Calculated properties

DFT-r2SCAN predicts that MgPdRhSb in F4̄3m has an electrons per atom (filled shells, Sb 5p) of 3.6 and a band centre from the Fermi level (filled shells, Sb 5p) of -4.69 eV.
DFT-r2SCAN gives MgSc8S4 in I4/m a reflectance (450 nm) of 41 %, a reflectance (550 nm) of 45 %, a reflectance (633 nm) of 44 % and a reflectance (650 nm) of 44 %.
r2SCAN+U gives Na2Mn(SO4)2·4H2O in P21/c an electrons per atom (filled shells, Mn 3d) of 5.2, a band centre from the valence band top (filled shells, Mn 3d) of -1.88 eV, an electrons per atom (filled shells, H 1s) of 0.4, a band centre from the valence band top (filled shells, H 1s) of -8.10 eV, an electrons per atom (filled shells, S 3p) of 1.2 and a band centre from the valence band top (filled shells, S 3p) of -6.97 eV.
DFT-r2SCAN predicts that InRh₂Zn in Fm3̄m has a shear modulus of 76.2 GPa, a Young's modulus of 201 GPa, a Poisson ratio of 0.32, a density of 10.8 g/cm³, a hydrostatic bulk modulus of 183 GPa and a universal anisotropy index of 0.37.